Crystal  Symmetry  experimental value  Method  Result
cubic BaF2  Fm-3m  band gap = 10.59 eV (fluorite, low temperature)  DFT-HSE06  calculated band gap 8.77 eV
Ba3In2O6  I4/mmm, no. 139  -  a learned potential, quasi-harmonic to first order, on a structure that the potential relaxed and DFT didn't  mean linear thermal expansion at 300 K by a learned potential 11.1 10⁻⁶/K; mean linear thermal expansion from 300 to 1000 K by a learned potential 12.1 10⁻⁶/K; mean Grüneisen parameter at 300 K by a learned potential 1.65; thermal pressure coefficient at 300 K by a learned potential 3.46 MPa/K; thermal expansion along a at 300 K by a learned potential 8.5 10⁻⁶/K; thermal expansion along b at 300 K by a learned potential 8.5 10⁻⁶/K
CuSbS  Pnma, no. 62  -  r2SCAN+rVV10  density 5.44 g/cm³; energy above competing phases 49 meV/atom; cohesive energy 3.53 eV/atom
Li4Fe7O12  P21, no. 4  -  r2SCAN+U  net moment per magnetic atom with spins free to turn 0.00 μB